Simulation summary

ωB97X-D3(BJ) gives gaseous Co(tmeda)(HCOO)Cl (tmeda: tetramethylethylenediamine) a magnitude of the dipole moment of 6.80 D.
scalar-relativistic r2SCAN gives an isolated pair of neutral Mg and S atoms (lowest electronic state found, positive if the S end is positive) an electric dipole moment at an internuclear distance of 0.125 Å of 2.61 D, an electric dipole moment at an internuclear distance of 0.15 Å of 2.68 D, an electric dipole moment at an internuclear distance of 0.2 Å of 2.84 D, an electric dipole moment at an internuclear distance of 0.25 Å of 2.99 D, an electric dipole moment at an internuclear distance of 0.3 Å of 1.89 D and an electric dipole moment at an internuclear distance of 0.35 Å of -0.56 D.
PBE0-D3(BJ) predicts that gaseous Y(iPr-fmd)3 (iPr-fmd: N,N'-diisopropylformamidinato) has a total dipole moment of 0.00 D, a HOMO level of -5.71 eV, a calculated frontier orbital energy gap of 5.52 eV, a zero-point vibrational energy of 1699.1 kJ/mol, a S° at T = 298 K of 905 J/(mol K) and a harmonic IR peak position of the most intense band of 1634 1/cm.
ωB97M-V without VV10//ωB97X-D3(BJ) predicts that gaseous HfMe(NMe2)2 (name: bis(dimethylamido)(methyl)hafnium) has a permanent electric dipole moment of 1.20 D.
ωB97M-V without VV10//ωB97X-D3(BJ) predicts that gaseous BiF5 (name: bismuth pentafluoride) has a permanent electric dipole moment of 0.00 D.
scalar-relativistic r2SCAN predicts that a pair of neutral Fe and Ir atoms in vacuum (μ < 0 if Ir is δ−, lowest-energy electronic solution found) has an electric dipole moment at an internuclear distance of 1.3 Å of 0.05 D, an electric dipole moment at an internuclear distance of 1.4 Å of 0.11 D, an electric dipole moment at an internuclear distance of 1.5 Å of 0.06 D, an electric dipole moment at an internuclear distance of 1.6 Å of -0.41 D, an electric dipole moment at an internuclear distance of 1.8 Å of -1.37 D and an electric dipole moment at an internuclear distance of 2 Å of -2.01 D.
rev-vdW-DF2 gives gaseous Al(C11H13N2O)(Me)2 (C11H13N2O has SMILES CC([O-])=CC(C)=NCc1ccccn1) (from the crystal with space group Pnma, 4 formula units per primitive cell) a dipole moment magnitude of 6.47 D, an average Al–O bond length of 1.907 Å, an average Al–N bond length of 2.090 Å and an average Al–C bond length of 1.997 Å.
scalar-relativistic r2SCAN predicts that a pair of neutral F and Tl atoms in vacuum (μ < 0 if Tl is δ−, lowest-energy electronic solution found) has an electric dipole moment at an internuclear distance of 1.2 Å of -4.86 D, an electric dipole moment at an internuclear distance of 1.3 Å of -3.39 D, an electric dipole moment at an internuclear distance of 1.4 Å of -2.13 D, an electric dipole moment at an internuclear distance of 1.5 Å of -1.03 D, an electric dipole moment at an internuclear distance of 1.6 Å of -0.04 D and an electric dipole moment at an internuclear distance of 1.8 Å of 1.72 D.
scalar-relativistic r2SCAN gives an isolated pair of neutral Cd and Ba atoms (lowest electronic state found, positive if the Ba end is positive) an electric dipole moment at an internuclear distance of 0.35 Å of 5.70 D, an electric dipole moment at an internuclear distance of 0.4 Å of 5.09 D, an electric dipole moment at an internuclear distance of 0.45 Å of 1.86 D, an electric dipole moment at an internuclear distance of 0.5 Å of 1.30 D, an electric dipole moment at an internuclear distance of 0.6 Å of -1.10 D and an electric dipole moment at an internuclear distance of 0.7 Å of 2.63 D.
ωB97M-V without VV10//ωB97X-D3(BJ) predicts that gaseous Ru(C6H6)(chd) (name: (benzene)(1,3-cyclohexadiene)ruthenium) has a permanent electric dipole moment of 2.11 D.
ωB97M-V without VV10//ωB97X-D3(BJ) predicts that gaseous BaH (name: barium monohydride) has a permanent electric dipole moment of 3.32 D.
ωB97M-V without VV10//ωB97X-D3(BJ) gives gaseous SiH(NH2) (name: amidohydridosilicon) a permanent electric dipole moment of 1.87 D.
rev-vdW-DF2 gives gaseous GaC5H15N2, the monomer of Ga2(NMe2)4(Me)2 (from the crystal with space group P21/c, 4 formula units per primitive cell, an ordered model of a disordered crystal) a dipole moment magnitude of 0.23 D.
PBE0-D3(BJ) predicts that gaseous MoO3 has a total dipole moment of 4.78 D, a HOMO level of -9.13 eV, a calculated frontier orbital energy gap of 4.44 eV, a zero-point vibrational energy of 23.6 kJ/mol, a S° at T = 298 K of 284 J/(mol K) and a harmonic IR peak position of the most intense band of 989 1/cm.
PBE0-D3(BJ) predicts that gaseous Ru(acac)2 (acac: acetylacetonato) has a total dipole moment of 0.01 D, a HOMO level of -5.18 eV, a calculated frontier orbital energy gap of 3.28 eV, a zero-point vibrational energy of 594.2 kJ/mol, a S° at T = 298 K of 553 J/(mol K) and a harmonic IR peak position of the most intense band of 1577 1/cm.
ωB97M-V without VV10//ωB97X-D3(BJ) predicts that gaseous GeMe2(OMe) (name: methoxodimethylgermanium) has a permanent electric dipole moment of 1.34 D.
scalar-relativistic r2SCAN gives a pair of neutral Mo and Os atoms in vacuum (μ < 0 if Os is δ−, lowest-energy electronic solution found) an electric dipole moment at an internuclear distance of 0.35 Å of -0.53 D, an electric dipole moment at an internuclear distance of 0.4 Å of -1.41 D, an electric dipole moment at an internuclear distance of 0.45 Å of -2.98 D, an electric dipole moment at an internuclear distance of 0.5 Å of -0.96 D, an electric dipole moment at an internuclear distance of 0.6 Å of -3.60 D and an electric dipole moment at an internuclear distance of 0.7 Å of 0.72 D.
PBE0-D3(BJ) predicts that gaseous B(NHMe)3 has a total dipole moment of 0.48 D, a HOMO level of -6.07 eV, a calculated frontier orbital energy gap of 5.89 eV, a zero-point vibrational energy of 444.6 kJ/mol, a S° at T = 298 K of 403 J/(mol K) and a harmonic IR peak position of the most intense band of 1557 1/cm.
ωB97M-V without VV10//ωB97X-D3(BJ) predicts that gaseous MoCpH2 (name: (cyclopentadienyl)dihydridomolybdenum) has a permanent electric dipole moment of 3.85 D.
ωB97M-V without VV10//ωB97X-D3(BJ) predicts that gaseous MoCl2(CO)2 (name: dicarbonyldichloromolybdenum) has a permanent electric dipole moment of 0.55 D.
scalar-relativistic r2SCAN gives a pair of neutral Na and Si atoms in vacuum (μ < 0 if Si is δ−, lowest-energy electronic solution found) an electric dipole moment at an internuclear distance of 2.4 Å of -6.60 D.
PBE0-D3(BJ) predicts that gaseous TiCl(OMe)3 has a total dipole moment of 3.94 D, a HOMO level of -8.10 eV, a calculated frontier orbital energy gap of 6.88 eV, a zero-point vibrational energy of 332.5 kJ/mol, a S° at T = 298 K of 481 J/(mol K) and a harmonic IR peak position of the most intense band of 1192 1/cm.
PBE0-D3(BJ) predicts that gaseous CHCOH has a dipole moment (magnitude) of 1.67 D, a HOMO energy of -7.32 eV, a calculated HOMO-LUMO gap (E_LUMO − E_HOMO) of 6.82 eV, a ZPE of 84.2 kJ/mol and a standard-state entropy at 298 K of 247 J/(mol K).
ωB97M-V without VV10//ωB97X-D3(BJ) gives gaseous FeF2(CO)3 (name: tricarbonyldifluoroiron) a permanent electric dipole moment of 2.31 D.